DFT results

When the (100) facet of Sr₂Ti₆O₁₃ in C2/m (half a layer of O termination above Sr, from the bulk band edges) is calculated with r2SCAN+U, the VBM depth below vacuum is 3.23 eV. We ran HSE06 on the (001) facet of AgTa₂F₁₂ in P1̄ (F termination above F and TaF, from the bulk band edges) and found that its VBM depth below vacuum is 10.80 eV.